Computed values

compound & symmetry & theory & remark & computed bandgap [eV] \\
\hline
GdAgGe28Te6Se24 & Pm & hybrid DFT (HSE06) & - & 1.0 \\
AlZr2SiSe2 & P-4m2 & DFT (r2SCAN) & - & 0.0 \\
LiPr₂Ni₂ & P4/mbm & DFT (r2SCAN) & 4f levels left out & 0.0 \\
Ge₂Sb & Cmcm & DFT (r2SCAN) & - & 0.0 \\
CaSbS₂F & P4/nmm & vdW-DF3-opt2 & - & 0.0 \\
CsLuZn2Te4 & P-3m1 & hybrid DFT (HSE06) & - & 1.8 \\
TiW2MnFe5Al3 & I-4m2 & hybrid DFT (HSE06) & - & 0.9 \\
NbS & I4₁md & DFT (r2SCAN) & - & 0.0 \\
NaLiMgSnSe₄ & P2₁ & hybrid DFT (HSE06) & - & 2.8 \\
NiGa2Se4 & P-3m1 & hybrid DFT (HSE06) & - & 1.5 \\
CaLu₂Te₄ & R-3m & hybrid DFT (HSE06) & - & 1.7 \\
ordered K₀.₅Na₁.₅Al₂Te₃ & C2/m & DFT (r2SCAN) & - & 2.1 \\
Rb₂NaPO₄ & P2₁3 & hybrid DFT (HSE06) & - & 5.7 \\
Ga4SnO7 & Pmn21 & evGW0 & - & 5.2 \\
NaBiTe₂ & Fd-3m & HSE06 with spin-orbit coupling & - & 0.9 \\
CsCuTe & Cmcm & hybrid DFT (HSE06) & - & 2.6 \\